Computed values

OH- and NH-covered beta-phase Si3N4(0001) (6.0 and 6.0 per nm², respectively), C atom (bonded to 3 H and C; one of 2 alike) of intact adsorbed AlMe2(OiPr), θ = 0.67 nm⁻² by r2SCAN on r2SCAN+rVV10 geometries (remark: the surface is metastable, as it has a lower form) -> Q_Bader of C (ground state) -0.01 e, Bader charge on C in the core-hole state, including the charge of the hole -1.11 e, increase in the adsorbate's Bader electron population with the core hole (an overestimate of the charge transfer) 0.07
product-complex minimum on the gas-phase potential energy surface for the protolysis RuO(OH)2F2 + H2O → RuO(OH)3F + HF, singlet spin state by ωB97X-D3(BJ) -> H–F separation for the bond created by the reaction 0.95 Å, H-F Mayer bond order (bond formed by the reaction) 0.89